r2SCAN ΔSCF on r2SCAN+rVV10 geometries gives a Cl atom (bonded to Si) of intact adsorbed SiMeCl3 on bare Rh(111) (coverage 1.01 per nm²) (remark: not checked against measurements; at best metastable, as a reacted form is lower) an initial-state part of the Cl 2p3/2 shift (relative to Cl bonded to Si in gaseous SiMeCl3, after adding the adsorbate-free surface's work function) of 1.12 eV.